Computed values

MS-B86bl run on HfTaSnS6 [P3m1] finished: DOS within ~0.4 eV of EF = 0.228 states/eV per atom
r2SCAN run on orthorhombic W3Ta2C5 [#38], neutral W vacancy defect (site 2 of 2), 30-atom supercell finished: DOS within ~0.4 eV of EF = 0.411 states/eV per atom
r2SCAN run on monoclinic Ni3GeS2Se2 [#5], Cu-for-Ni substitution (site 2 of 2), 1 out of 12 finished: DOS within ~0.4 eV of EF = 0.753 states/eV per atom
r2SCAN run on orthorhombic InB3P2As2 [#38] (remark: doubtful: the average over energy may be far from the value at the Fermi level itself, and can even change the other way) finished: DOS within ~0.4 eV of EF = 0.038 states/eV per atom